First-principles data

Formula & Symmetry & Case & Functional & Remark & Result \\
\hline
In2Al5P4Sb3 & Cm & Sn substituting for In (next to 4 P), 16.7% Sn & r²SCAN & - & cell parameter a 13.88 Å; lattice constant b 4.156 Å; length of lattice vector c 12.47 Å; mean distance between the dopant and its 4 nearest neighbours 2.677 Å; relative change in volume per atom 0.524 % \\
(11-20) Be1 Cd4 S1 Se4 surface & R3m & 6.2 Å film & HSE06 & - & calculated E_g 2.54 eV \\
SnSiGe2 & Pmc21 & (010) surface, 21.3 Å film, hydrogen-capped & HISS & - & valence band maximum below the vacuum level 4.61 eV \\
ordered La4Ge2.5Sn0.5 & I-4 & neutral Ge interstitial, 28-atom cell & r²SCAN & - & density of states N(E) averaged over approximately E_F ± 0.4 eV 0.440 states/eV per atom \\
Pd3NiSb8 (palladium nickel antimonide) & R-3 & neutral Sb-on-Pd antisite defect, 24-atom cell & r²SCAN & - & density of states N(E) averaged over approximately E_F ± 0.4 eV 0.370 states/eV per atom \\
Mg-Zr-Rh-In compound MgZrRhIn & F-43m & (110) face, 11.6 Å film & vdW-DF-C09 & doubtful: it includes the strain energy of another functional's geometry & γ_surf 1.79 J/m2 \\
ordered Hf0.25Zr0.75S1.75Se0.25 & P3m1 & Zr-site Nb (site 1 of 3), 1 in 9 & HSE06+D3(BJ) & - & calculated electronic gap between occupied and empty levels 0.000 eV \\
ordered PdIn0.75Al0.25 & R3 & In-site Cd, 1 in 12 & PBEsol & - & density of states N(E) averaged over approximately E_F ± 0.4 eV 0.346 states/eV per atom \\